DFT results

Q: What does HSE06 give for Au replacing Ag in SrAgSi (I4̄m2, tetragonal) (1 in 10)?
A: The energy of substitution is -0.88 eV.

Task: estimate the r²SCAN+rVV10 result for the (0 1 0) surface of K₂VCl₃F (Immm, orthorhombic) (7.3 Å film) (remark: not the ground state).
Answer: magnetic moment per atom 0.43 Bohr magnetons per atom

Task: estimate the LDA result for the (1 0 0) surface of Ni₅Zn₂As (I4/mmm, tetragonal) (5.4 Å film).
Answer: density of electronic states g(E) within roughly 0.2 eV on either side of the Fermi level 0.957 states/eV per atom

Task: estimate the PBEsol result for the (0 0 1) surface of RuPS (P2₁/c, monoclinic) (10.8 Å film).
Answer: ionization potential 5.25 eV

Task: estimate the mBEEF result for the (1 0 0) surface of Sc₂BiO (P4/nmm, tetragonal) (10.5 Å film).
Answer: WF 3.36 eV

Task: estimate the SevenNet-l3i5 (machine-learned potential) result for Hf substituting for Ti (next to 12 Co, 2 Ta and 2 Ti) in Ti2TaMoCo8 (Pmm2) (1 in 4).
Answer: energy of substitution -0.18 eV

Q: What does PET-MAD-S 1.6 (machine-learned potential) give for a neutral Si-on-Zn antisite defect (site 2 of 3) in La₂Zn₄Al₃Si (P4̄m2, tetragonal) (40-atom cell, from the pure elements)?
A: The defect formation energy is -0.09 eV.

Q: What does HSEsol give for the (0 1 0) surface of Cs₂Li₃At₅ (C2/m, monoclinic) (4.8 Å film)?
A: The EA is 2.13 eV.

Q: What does PBEsol give for a neutral Al monovacancy (site 3 of 4) in NbRu₃Co₂Al₄ (P4mm, tetragonal) (40-atom cell, from the pure elements)?
A: The defect formation energy is 4.46 eV.

Task: estimate the r²SCAN result for La₃NiAl₃Ge₂ (P6̄2m, hexagonal).
Answer: ρ 5.816 g cm⁻³, ⟨dNN⟩ 2.825 Å, lattice parameter a 7.277 Å, unit-cell edge length c 4.367 Å and avg. distance from La to its 11 NNs 3.255 Å

Q: What does optB88-vdW give for Ge replacing Ta in beta-Li₃TaO₄ (1 in 4) (remark: doubtful: it includes the strain energy of another functional's geometry)?
A: The energy of substitution is 7.12 eV.

Q: What does r²SCAN+SOC give for a neutral Cu-on-Al antisite (next to 8 Al, 1 Mo and 3 Ta) in TaMoCuAl8 (Cm) (33-atom cell)?
A: The density of electronic states g(E) within roughly 0.4 eV on either side of the Fermi level is 0.259 states/eV per atom.